Computed values

Crystal  Space group  System  Theory  Remark  Result
GeSe2  P6_3mc  -4.5% equibiaxial strain in (0001), other strain components zero  DFT-LDA  doubtful: it relaxed to a cell whose proportions differ from the given one's by over 8%  density of electronic states g(E) within roughly 0.2 eV on either side of the Fermi level 0.284 states/eV per atom; E_strain 52.44 meV atom⁻¹; direction-averaged in-plane stress σip (positive for tension) -9.615 GPa
TiNb2CN2  P3m1  -  r²SCAN+SOC  doubtful: the cells may be in different spin or electronic states, so their differences needn't come from the stated change  density of electronic states g(E) within roughly 0.2 eV on either side of the Fermi level 0.448 states/eV per atom
V2AlC MAX phase  -  uniaxial strain ε = -1% along [11-20]  r²SCAN+D3(BJ)-ATM  -  density of electronic states g(E) within roughly 0.2 eV on either side of the Fermi level 0.529 states/eV per atom; E_strain 1.223 meV atom⁻¹; tension-positive uniaxial stress -3.266 GPa
LaCoAl5  P4/mmm  pressurized to 3 GPa  AM05  -  density of electronic states g(E) within roughly 0.2 eV on either side of the Fermi level 0.270 states/eV per atom
Fe2PtPd  P4/mmm  +1.6% biaxial strain in the (001) plane  BLYP+SOC  -  density of electronic states g(E) within roughly 0.2 eV on either side of the Fermi level 0.767 states/eV per atom; max. atomic spin moment ms 2.900 μB; max. abs. orbital moment on a single atom 0.102 μB
SrCdSi  I-4m2  lattice parameters set to SrAgSi values  r²SCAN+D3(BJ)  -  density of electronic states g(E) within roughly 0.2 eV on either side of the Fermi level 0.438 states/eV per atom
Mo4C3Si  Pmm2  -  TPSS  -  density of electronic states g(E) within roughly 0.2 eV on either side of the Fermi level 0.349 states/eV per atom
MnInNO  Pmc21  on the lattice of MgInNO  DFT-LDA  -  density of electronic states g(E) within roughly 0.2 eV on either side of the Fermi level 0.180 states/eV per atom; spin polarization near the Fermi level 55.17 %; max. atomic spin moment ms 4.147 μB
NbVW2  F-43m  -  HSE  -  density of electronic states g(E) within roughly 0.2 eV on either side of the Fermi level 0.719 states/eV per atom; mean carrier speed at the Fermi energy 6.501 10⁵ m/s
Rh2In3  P-3m1  uniaxial ε_[0001] = -2.4%, ε⊥ = 0  r²SCAN  -  density of electronic states g(E) within roughly 0.2 eV on either side of the Fermi level 0.614 states/eV per atom; E_strain 8.969 meV atom⁻¹; tension-positive uniaxial stress -6.620 GPa
MoO2I2  C2/c  pressurized to 4 GPa  r²SCAN+rVV10  -  density of electronic states g(E) within roughly 0.2 eV on either side of the Fermi level 0.124 states/eV per atom
LiNi2P2  I4/mmm  +4.5% equibiaxial strain in (001), other strain components zero  SG4  -  density of electronic states g(E) within roughly 0.2 eV on either side of the Fermi level 0.534 states/eV per atom; E_strain 39.78 meV atom⁻¹; direction-averaged in-plane stress σip (positive for tension) 10.32 GPa
Ga2NP  R3m  uniaxial ε_[1-100] = +2%, ε⊥ = 0  TASK  -  density of electronic states g(E) within roughly 0.2 eV on either side of the Fermi level 0.038 states/eV per atom
ScMnAsO  P4/nmm  +1% equibiaxial strain in (001)  r²SCAN  -  density of electronic states g(E) within roughly 0.2 eV on either side of the Fermi level 0.434 states/eV per atom; spin polarization near the Fermi level 10.79 %; max. atomic spin moment ms 3.701 μB; E_strain 1.571 meV atom⁻¹; direction-averaged in-plane stress σip (positive for tension) 1.569 GPa
Ta4W  R-3m  -  rev-vdW-DF2  -  density of electronic states g(E) within roughly 0.2 eV on either side of the Fermi level 1.089 states/eV per atom
LiO8  Cm  +4.5% shear strain between [010] and [100]  MN15-L  doubtful: the cells may differ in a second way, such as a distortion that only some of them made, so their differences needn't come from the stated change  density of electronic states g(E) within roughly 0.2 eV on either side of the Fermi level 0.268 states/eV per atom